Q: What does rev-vdW-DF2 give for the (11-20) surface of SrMgPd4Sn2 (No. 166) (6.8 Å film) (remark: doubtful)?
A: The D(E) averaged from about 0.2 eV below to about 0.2 eV above EF is 0.473 states/eV per atom.

Task: estimate the PBEsol result for the (0001) surface of Ag2Cu3 (No. 166) (10.7 Å film).
Answer: D(E) averaged from about 0.2 eV below to about 0.2 eV above EF 0.295 states/eV per atom

Q: What does r²SCAN+rVV10 give for the (100) surface of MgInAl (No. 129) (6.2 Å film) (remark: doubtful)?
A: The D(E) averaged from about 0.2 eV below to about 0.2 eV above EF is 0.381 states/eV per atom.

Task: estimate the HISS result for the (110) surface of MgRhSb (No. 216) (13.1 Å film).
Answer: D(E) averaged from about 0.2 eV below to about 0.2 eV above EF 0.433 states/eV per atom

Task: estimate the HSE06 result for the (110) surface of CoNiAs (No. 216) (7.6 Å film).
Answer: D(E) averaged from about 0.2 eV below to about 0.2 eV above EF 0.502 states/eV per atom

Q: What does HSE12 give for the (001) surface of ZrPtGa2 (No. 62) (9.8 Å film)?
A: The D(E) averaged from about 0.2 eV below to about 0.2 eV above EF is 0.438 states/eV per atom.

Task: estimate the rVV10 result for the (10-10) surface of U4ReOsAl6 (P-3m1) (13.6 Å film).
Answer: D(E) averaged from about 0.2 eV below to about 0.2 eV above EF 1.495 states/eV per atom, spin polarization near EF 12.94 % and largest on-site spin moment 1.050 μ_B

Q: What does PBEsol give for La2WMoC3 (No. 8)?
A: The D(E) averaged from about 0.2 eV below to about 0.2 eV above EF is 0.409 states/eV per atom, the shear modulus (VRH average) is 78.75 GPa, the modulus of elasticity (Hill average) is 199.4 GPa, the Poisson's ratio from the Hill-averaged bulk and shear moduli is 0.266, the isotropic aggregate VP is 5.299 km/s and the polycrystalline shear wave velocity is 2.992 km/s.

Task: estimate the OFR2 result for Au2Ag3In2 (C2/m).
Answer: D(E) averaged from about 0.2 eV below to about 0.2 eV above EF 0.278 states/eV per atom

Task: estimate the PBEsol result for the (10-10) surface of Pd6AlSn2 (No. 189) (12.1 Å film).
Answer: D(E) averaged from about 0.2 eV below to about 0.2 eV above EF 0.365 states/eV per atom

Q: What does PBEsol give for the (100) surface of SrCuZn3 (Cmcm) (12.0 Å film)?
A: The D(E) averaged from about 0.2 eV below to about 0.2 eV above EF is 0.653 states/eV per atom.

Task: estimate the optB88-vdW result for the (101) surface of TiNb2Ga2 (No. 127) (12.4 Å film).
Answer: D(E) averaged from about 0.2 eV below to about 0.2 eV above EF 0.820 states/eV per atom

Q: What does PBEsol give for Ti3Cu2Al4 (No. 12)?
A: The D(E) averaged from about 0.2 eV below to about 0.2 eV above EF is 0.624 states/eV per atom, the shear modulus (VRH average) is 87.08 GPa, the modulus of elasticity (Hill average) is 212.9 GPa, the Poisson's ratio from the Hill-averaged bulk and shear moduli is 0.222, the isotropic aggregate VP is 7.186 km/s and the polycrystalline shear wave velocity is 4.294 km/s.

Q: What does r²SCAN give for a (110)-oriented film of YbIr (about 12 Å thick, with Pd for the outermost Ir)?
A: The D(E) averaged from about 0.2 eV below to about 0.2 eV above EF is 5.208 states/eV per atom.

Q: What does HISS give for the (001) surface of Cr2Ta2C3 (No. 12) (9.7 Å film)?
A: The D(E) averaged from about 0.2 eV below to about 0.2 eV above EF is 0.245 states/eV per atom, the spin polarization near EF is 1.84 % and the largest on-site spin moment is 2.424 μ_B.

Task: estimate the BEEF-vdW result for VAu3 (No. 129).
Answer: D(E) averaged from about 0.2 eV below to about 0.2 eV above EF 0.725 states/eV per atom